Computed values

Mg5Sc3 [Cmmm], Zr_Sc center (14-fold site), on 1 of 12 sublattice sites
functional: MACE-MPA-0 (machine-learned potential)
energy of substitution: 0.3 eV

GeSb2SeTe3 [Pm], P substituting for Se (3-fold site), 1 in 4
functional: r2SCAN
remark: doubtful: it includes the strain energy of another functional's geometry
energy of substitution: 1.2 eV

In4As3Sb [I-42m], P substituting for As (site 2 of 2), 1 in 12
functional: N12
energy of substitution: 0.1 eV

M-type YTaO4, K_Y center, on 1 of 8 sublattice sites
functional: LDA
remark: doubtful: it includes the strain energy of another functional's geometry
energy of substitution: 10.8 eV

InGaS2 [I4/mcm], Cd_Ga center, on 1 of 8 sublattice sites
functional: r2SCAN
energy of substitution: 1.1 eV

Mg3Zn4Se7 [R3m], As substituting for Se (site 7 of 7), 1 in 21
functional: r2SCAN
energy of substitution: 3.1 eV

Pt2CuAl [P4/mmm], In_Pt center, on 1 of 16 sublattice sites
functional: r²SCAN+SOC
remark: doubtful: it includes the strain energy of another functional's geometry
energy of substitution: 1.7 eV

In4Ga4Se7Te [Pm], Hg substituting for In (site 1 of 4), 1 in 8
functional: LDA
remark: doubtful: it includes the strain energy of another functional's geometry
energy of substitution: 0.9 eV

Na2YBiTe4 [P2/m], Mg_Bi center, on 1 of 4 sublattice sites
functional: PBEsol
energy of substitution: -0.4 eV

CaMgAsO4F [C2/c], Ge_As center, on 1 of 4 sublattice sites
functional: PET-OMat-S (machine-learned potential)
energy of substitution: 1.0 eV

TiS3 [P2_1/m], In_S center (site 1 of 3), on 1 of 24 sublattice sites
functional: r²SCAN+rVV10
energy of substitution: 0.9 eV

CaZn11 [I4_1/amd], Hg_Zn center (site 3 of 3), on 1 of 22 sublattice sites
functional: r2SCAN
energy of substitution: 0.4 eV

CaGeO3 wollastonite [P-1], Cu substituting for Ge (site 2 of 3), 1 in 6
functional: HSE06
energy of substitution: 7.0 eV

WP2 [C2/m], Cd substituting for W, 1 in 12
functional: optB88-vdW
remark: doubtful: it includes the strain energy of another functional's geometry
energy of substitution: 3.2 eV

AgCu7 [P2/m], Au substituting for Cu (site 5 of 5), 1 in 28
functional: r²SCAN+D3(BJ)-ATM
remark: doubtful: it includes the strain energy of another functional's geometry
energy of substitution: -0.1 eV

Ga2AlN3 [Cc], P substituting for N (site 2 of 3), 1 in 24
functional: r2SCAN
energy of substitution: 2.9 eV

Mg2C3 [C2/m], Li_Mg center, on 1 of 24 sublattice sites
functional: r²SCAN+D3(BJ)-ATM
energy of substitution: 0.8 eV

NbCo4Al [F-43m], Ge_Al center, on 1 of 4 sublattice sites
functional: r2SCAN
energy of substitution: 1.1 eV

Ca9Sn3O2 [P-3m1], Sr_Ca center (14-fold site), on 1 of 18 sublattice sites
functional: PBEsol+D3(BJ)
remark: doubtful: it includes the strain energy of another functional's geometry
energy of substitution: 0.3 eV

GeBi2Te4 [R-3m], Co_Bi center, on 1 of 8 sublattice sites
functional: rev-vdW-DF2
energy of substitution: 1.4 eV

Ba2Ag3Al4Sn [C222], In substituting for Al (site 3 of 3), 1 in 12
functional: MS1
remark: doubtful: it includes the strain energy of another functional's geometry
energy of substitution: -0.3 eV

MgZr3N [Cmcm], Ta substituting for Zr (15-fold site), 1 in 18
functional: r²SCAN+D3(BJ)-ATM
energy of substitution: 0.9 eV

YRh6Si4 [P-6m2], Fe_Rh center (4-fold site), on 1 of 18 sublattice sites
functional: optB88-vdW
remark: doubtful: it includes the strain energy of another functional's geometry
energy of substitution: 1.3 eV

Cu2InAlO4 [P2/m], N_O center (next to 1 Al, 1 Cu and 2 In), on 1 of 16 sublattice sites
functional: PBEsol
energy of substitution: 3.8 eV